{"formula": "4H-SiC", "sg": "P63mc", "case": "C on Si's site next to Mg on Si's site, on the hexagonal site of Si and the quasi-cubic site of Si, net spin 2 μB at charge 0 and 1 μB at charge -1, in a metastable form at charge -1", "xc": "DD-r2SCAN", "remark": "the spin is unsure", "charge-state transition level (-/0) referenced to the VBM [eV]": 0.89, "charge-state transition level (-/0) under the CBM [eV]": 2.61}
{"formula": "cubic La2O3", "sg": "Ia-3", "case": "B on O's site", "xc": "r2SCAN with HSE06 band edges", "remark": "r2SCAN misplaces the host's 4f levels; a charge may not be stable; the host's gap may be too narrow; the carriers probably lie mostly on the host's atoms", "charge-state transition level (2+/3+) referenced to the VBM [eV]": 3.33, "charge-state transition level (2+/3+) under the CBM [eV]": 1.59}
{"formula": "Rh atom dissolved interstitially in amorphous Na₂Si₂O₅", "case": "average of the lowest-energy sites of the cells", "xc": "PBEsol on r2SCAN geometries", "remark": "not checked against measurements; a learned potential made the glass; an electronic state is unsure", "charge-state transition level (+/2+) referenced to the VBM [eV]": 1.38}
{"formula": "yttrium aluminum garnet (Y₃Al₅O₁₂)", "case": "Ir substitutional on Y", "xc": "DD-RSH-CAM", "remark": "spin-orbit coupling matters here, and is left out; less sure for a partly filled d or f shell; the host's gap may be too wide", "charge-state transition level (+/2+) referenced to the VBM [eV]": 1.62, "charge-state transition level (+/2+) under the CBM [eV]": 6.46, "charge-state transition level (0/+) referenced to the VBM [eV]": 3.68, "charge-state transition level (0/+) under the CBM [eV]": 4.40, "charge-state transition level (-/0) referenced to the VBM [eV]": 4.63, "charge-state transition level (-/0) under the CBM [eV]": 3.44}
{"formula": "Co atom dissolved interstitially in amorphous TeO₂", "case": "average of the lowest-energy sites of the cells", "xc": "DD-PBE0 on r2SCAN geometries", "remark": "not checked against measurements; a learned potential made the glass", "charge-state transition level (2+/3+) referenced to the VBM [eV]": 0.90, "charge-state transition level (0/2+) referenced to the VBM [eV]": 2.53}
{"formula": "pair of substitutional Cl atoms on adjacent top and bottom Se sites in freestanding monolayer 2H-WSe₂", "xc": "r2SCAN+rVV10", "remark": "such values missed their lab check", "charge-state transition level (-/0) referenced to the VBM [eV]": 1.64, "charge-state transition level (-/0) under the CBM [eV]": 0.06, "position of the 0/-1 defect transition level relative to E_vac [eV]": -3.71}
{"formula": "an extra Nb atom in amorphous Si3N4", "case": "mean over cells' lowest sites", "xc": "DD-PBE0 on r2SCAN geometries", "remark": "not checked against measurements; a learned potential made the glass; the guest binds to a flaw of the glass in some cells", "charge-state transition level (3+/4+) referenced to the VBM [eV]": 0.79, "charge-state transition level (2+/3+) referenced to the VBM [eV]": 1.32, "charge-state transition level (+/2+) referenced to the VBM [eV]": 2.14, "charge-state transition level (0/+) referenced to the VBM [eV]": 2.69}
{"formula": "substrate-free 1L 2H-MoTe₂ containing an intralayer Pt interstitial", "xc": "r2SCAN+rVV10 + spin-orbit coupling", "remark": "such values missed their lab check", "charge-state transition level (+/2+) referenced to the VBM [eV]": -0.55, "charge-state transition level (+/2+) under the CBM [eV]": 1.59, "position of the +2/+1 defect transition level relative to E_vac [eV]": -5.49, "charge-state transition level (0/+) referenced to the VBM [eV]": 0.11, "charge-state transition level (0/+) under the CBM [eV]": 0.93, "position of the +1/0 defect transition level relative to E_vac [eV]": -4.84}
{"formula": "monoclinic As₂Se₃", "sg": "P2₁/c, monoclinic", "case": "K substitutional on As, occupying 4e with 3 Se neighbours at an average 2.42 Å", "xc": "r2SCAN+rVV10 with HSE06 band edges", "charge-state transition level (2-/0) referenced to the VBM [eV]": 1.27, "charge-state transition level (2-/0) under the CBM [eV]": 0.72}
{"formula": "Al₇BN₈", "sg": "Cm, monoclinic", "case": "Si in an interstitial position, atomically ordered alloy", "xc": "DD-RSH-CAM", "remark": "a lower state may be missing; not converged with the cell's size; this method missed its lab check", "charge-state transition level (+/2+) referenced to the VBM [eV]": 3.80, "charge-state transition level (+/2+) under the CBM [eV]": 2.09, "charge-state transition level (0/+) referenced to the VBM [eV]": 4.09, "charge-state transition level (0/+) under the CBM [eV]": 1.80, "charge-state transition level (-/0) referenced to the VBM [eV]": 4.45, "charge-state transition level (-/0) under the CBM [eV]": 1.44}
{"formula": "HfZrO₄", "sg": "Cmmm, orthorhombic", "case": "Ag substitutional on Zr", "xc": "r2SCAN with HSE06 band edges", "remark": "less sure for a partly filled d or f shell; a charge may not be stable; the host's gap may be too narrow", "charge-state transition level (0/+) referenced to the VBM [eV]": 0.96, "charge-state transition level (0/+) under the CBM [eV]": 4.34, "charge-state transition level (-/0) referenced to the VBM [eV]": 1.19, "charge-state transition level (-/0) under the CBM [eV]": 4.11}
{"formula": "zinc-blende ZnSe", "sg": "F-43m", "case": "Ge on Zn's site, in its lowest form at each charge", "xc": "hybrid DFT (HSE06)", "remark": "not checked against measurements", "charge-state transition level (0/+) referenced to the VBM [eV]": 1.27, "pressure coefficient of the (+1/0) charge transition level with respect to the valence band edge [meV/GPa]": 25, "d(E_C − E_T)/dp, +1/0 level [meV/GPa]": 47}